First-principles data

pristine monoclinic HfO2(-111), N atom (in C6H4N3; bonded to 2 N, and to Hf of the surface) of reacted benzotriazole (split into C6H4N3 (on Hf) and H (on O)), adsorbed at a surface density of 0.76 × 10¹⁴ per cm² / HSE06 ΔSCF on r2SCAN+rVV10 geometries (remark: not checked against measurements; other products may be lower) / core-level N 1s binding-energy shift (relative to N bonded to 2 N in gaseous benzotriazole): -0.94 eV
amorphous Ga-Zn oxide (Ga:Zn = 5:1), O atom (bonded to 2 Ga and 1 Zn at 1.82 to 2.06 Å) (the higher in coupling of 2 such), defect-free, quenched sample 4 / HSE06 on r2SCAN geometries (remark: such values missed their lab check; a learned potential made the glass) / C_Q(¹⁷O): 4.68 MHz
interstitial K in amorphous Y2O3, charge q = +1, average of all cells / r²SCAN (remark: not checked against measurements; a learned potential made the glass) / Em (10 Å, from lowest-energy site): 3.09 eV
exchange reaction RuH3F2(g) + SiH4(g) → RuH4F(g) + SiH3F(g) / r2SCAN-D4//ωB97X-D3(BJ) (remark: not checked against measurements) / enthalpy of reaction at 298 K: -121.9 kJ/mol
wurtzite gallium nitride, Rh_Ga, charge +1, spin 1/2, about C1 symmetry, nucleus: N with 3 Ga at 1.94 to 1.98 Å and 1 Rh at 2.00 Å, 2.0 Å from the atom with the most spin / r2SCAN on HSE06 geometries (remark: in a test radical the isotropic part was over 25% off the all-electron value) / isotropic ¹⁴N hfcc: 26.4 MHz / ¹⁴N anisotropic hyperfine constant b (A∥ = a + 2b): 8.88 MHz
isolated Mo adatom at a close-packed step edge of V(110) / transition-state theory on PBEsol (remark: the same calculation in r2SCAN+rVV10 missed its lab check on barriers; the adatom is metastable, as it's lower once it enters or rearranges the surface) / step-edge diffusion hop rate per path along the lower side of the step at 25 °C: 2.6e+08 s⁻¹ / step-edge diffusion hop rate per path along the lower side of the step at 100 °C: 1.6e+09 s⁻¹ / step-edge diffusion hop rate per path along the lower side of the step at 250 °C: 1.2e+10 s⁻¹ / step-edge diffusion hop rate per path along the lower side of the step at 400 °C: 3.9e+10 s⁻¹
amorphous 10:1:1 indium-gallium-zinc oxide, O atom (bonded to 4 In; 3.32 Å from the defect) at interstitial H (charge +1; as a hydroxyl; nearest metals Zn at 2.5 Å, In at 2.8 Å, In at 2.9 Å, In at 3.0 Å and In at 3.0 Å) / HSE06 on r2SCAN geometries (remark: such values missed their lab check; a learned potential made the glass; the structure isn't a minimum in HSE06; includes a lasting rearrangement of the glass) / C_Q(¹⁷O): 1.55 MHz
Ni at the Σ7 (321)[-111] symmetric tilt grain boundary in fcc Cu, most stable site, one solute atom per 0.96 nm² / r²SCAN / distance between the nickel solute and its closest copper neighbor: 2.47 Å / atoms-in-molecules (AIM) charge of the Ni solute atom: -0.10 e / volume of the Voronoi polyhedron around the Ni solute: 11.1 Å^3